{"formula": "YCu3Al4O12", "sg": "P-1", "xc": "DFT-r2SCAN", "mass density [g cm⁻³]": 5.29, "decomposition energy (negative if stable) [meV/atom]": 78, "E_coh [eV per atom]": 5.54}
{"formula": "La2YZr2Si4", "sg": "Pc", "xc": "DFT-r2SCAN", "mass density [g cm⁻³]": 5.32, "E_coh [eV per atom]": 5.51, "N(E_F) [per eV per atom]": 0.71}
{"formula": "ZnFe3O6", "sg": "R3", "xc": "r2SCAN+U", "mass density [g cm⁻³]": 5.41, "decomposition energy (negative if stable) [meV/atom]": 71}
{"formula": "NdTeBr", "sg": "P4/nmm", "xc": "DFT-PBE", "mass density [g cm⁻³]": 6.51, "decomposition energy (negative if stable) [meV/atom]": 77}
{"formula": "BiMn3Cr4O12", "sg": "Im-3", "xc": "r2SCAN+U", "mass density [g cm⁻³]": 6.33, "decomposition energy (negative if stable) [meV/atom]": 15}
{"formula": "Nb2AuC", "sg": "P63/mmc", "xc": "r2SCAN+rVV10", "mass density [g cm⁻³]": 11.04, "decomposition energy (negative if stable) [meV/atom]": 1, "E_coh [eV per atom]": 6.75, "N(E_F) [per eV per atom]": 0.50}
{"formula": "rutile MnF2", "sg": "P42/mnm", "xc": "r2SCAN+U", "mass density [g cm⁻³]": 3.89, "decomposition energy (negative if stable) [meV/atom]": -209, "experiment": "density = 3.98 g/cm³ (single crystal)"}
{"formula": "MAX-phase Ti2GeC", "xc": "DFT-r2SCAN", "mass density [g cm⁻³]": 5.63, "decomposition energy (negative if stable) [meV/atom]": -3, "E_coh [eV per atom]": 6.10, "N(E_F) [per eV per atom]": 0.39, "experiment": "density = 5.64 g/cm³ (H-phase, hexagonal, X-ray)"}
{"formula": "YBiCl6", "sg": "P-6", "xc": "r2SCAN+D4", "mass density [g cm⁻³]": 4.32, "decomposition energy (negative if stable) [meV/atom]": 8}
{"formula": "CuZnTaSe4", "sg": "I222", "xc": "vdW-DF-cx", "mass density [g cm⁻³]": 5.99, "decomposition energy (negative if stable) [meV/atom]": 100}
{"formula": "Cs2ZnS2", "sg": "Ibam", "xc": "DFT-r2SCAN", "mass density [g cm⁻³]": 4.06, "decomposition energy (negative if stable) [meV/atom]": -55, "E_coh [eV per atom]": 3.01}
{"formula": "RaBa3Ta2O9", "sg": "P-3m1", "xc": "DFT-r2SCAN", "mass density [g cm⁻³]": 7.29, "decomposition energy (negative if stable) [meV/atom]": 41, "E_coh [eV per atom]": 6.44}
{"formula": "MgHgSiTe4", "sg": "I-4", "case": "spin-unpolarized", "xc": "DFT-r2SCAN", "mass density [g cm⁻³]": 5.50, "E_coh [eV per atom]": 2.66}
{"formula": "CsLaCe2Br10", "sg": "I4/mmm", "xc": "r2SCAN+U", "mass density [g cm⁻³]": 4.83, "decomposition energy (negative if stable) [meV/atom]": 37}
{"formula": "Er5C2N2", "sg": "R-3m", "xc": "DFT-r2SCAN", "mass density [g cm⁻³]": 9.53, "decomposition energy (negative if stable) [meV/atom]": 12, "N(E_F) [per eV per atom]": 0.18}
{"formula": "Ba2MgHfTe5", "sg": "Cmc21", "xc": "DFT-r2SCAN", "mass density [g cm⁻³]": 5.78, "decomposition energy (negative if stable) [meV/atom]": 46, "E_coh [eV per atom]": 4.07}
{"formula": "D8m Mo5Si3", "xc": "DFT-r2SCAN", "mass density [g cm⁻³]": 8.24, "decomposition energy (negative if stable) [meV/atom]": -27, "E_coh [eV per atom]": 5.67, "N(E_F) [per eV per atom]": 0.50, "experiment": "density = 8.2 g/cm³ (D8m)"}
{"formula": "ThIn", "sg": "Pm-3m", "xc": "DFT-r2SCAN", "mass density [g cm⁻³]": 9.80, "E_coh [eV per atom]": 4.44, "N(E_F) [per eV per atom]": 0.741}
{"formula": "LiCuO2", "sg": "R-3m", "xc": "DFT-PBEsol", "mass density [g cm⁻³]": 4.96}
{"formula": "Y3Pt5Al6", "sg": "C2/m", "xc": "DFT-r2SCAN", "mass density [g cm⁻³]": 9.27, "decomposition energy (negative if stable) [meV/atom]": 39, "E_coh [eV per atom]": 5.61, "N(E_F) [per eV per atom]": 0.51}
{"formula": "W2OsB2", "sg": "Cmmm", "case": "spin-unpolarized", "xc": "DFT-r2SCAN", "mass density [g cm⁻³]": 17.22, "E_coh [eV per atom]": 7.48, "N(E_F) [per eV per atom]": 0.419}
{"formula": "RbI", "sg": "P63/mmc", "xc": "r2SCAN+rVV10", "mass density [g cm⁻³]": 2.88, "E_coh [eV per atom]": 2.76, "experiment": "RbI (Fm-3m): cohesive energy = 125.5 kcal/mol (298 K); RbI (cubic, Fm-3m): density = 3.55 g/cm³ (298 K)"}
{"formula": "CsCu3Te2", "sg": "P-3m1", "xc": "r2SCAN+rVV10", "mass density [g cm⁻³]": 4.85, "decomposition energy (negative if stable) [meV/atom]": 154, "E_coh [eV per atom]": 3.31}
{"formula": "V4GeB4C", "sg": "R3m", "xc": "DFT-r2SCAN", "mass density [g cm⁻³]": 5.91, "decomposition energy (negative if stable) [meV/atom]": 95, "E_coh [eV per atom]": 6.13, "N(E_F) [per eV per atom]": 0.53}
{"formula": "RbCu2IBr2", "sg": "Cmcm", "xc": "r2SCAN+rVV10", "mass density [g cm⁻³]": 4.79, "decomposition energy (negative if stable) [meV/atom]": 16, "E_coh [eV per atom]": 3.08}
{"formula": "Rh2HgBi6", "sg": "R-3", "xc": "r2SCAN+D4", "mass density [g cm⁻³]": 11.61, "N(E_F) [per eV per atom]": 0.485}
{"formula": "Sc3MnC4", "sg": "Immm", "xc": "DFT-r2SCAN", "mass density [g cm⁻³]": 4.33, "decomposition energy (negative if stable) [meV/atom]": -32, "E_coh [eV per atom]": 6.28, "N(E_F) [per eV per atom]": 0.25}
{"formula": "Gd4Pt2Au7Ga7", "sg": "P-4m2", "xc": "DFT-r2SCAN", "mass density [g cm⁻³]": 12.15, "decomposition energy (negative if stable) [meV/atom]": 10, "E_coh [eV per atom]": 4.29, "N(E_F) [per eV per atom]": 0.50}
{"formula": "Ag3V2F14", "sg": "P-1", "xc": "r2SCAN+U", "mass density [g cm⁻³]": 4.02, "decomposition energy (negative if stable) [meV/atom]": 23}
{"formula": "Cu2MoO5", "sg": "Cm", "xc": "DFT-r2SCAN", "mass density [g cm⁻³]": 5.25, "decomposition energy (negative if stable) [meV/atom]": 142, "E_coh [eV per atom]": 4.74}
{"formula": "Na4FeO5", "sg": "C2/m", "xc": "r2SCAN+U", "mass density [g cm⁻³]": 3.32, "decomposition energy (negative if stable) [meV/atom]": 74}
{"formula": "YScGe", "sg": "Pnma", "case": "spin-unpolarized", "xc": "DFT-r2SCAN", "mass density [g cm⁻³]": 4.95, "E_coh [eV per atom]": 4.81, "N(E_F) [per eV per atom]": 1.07}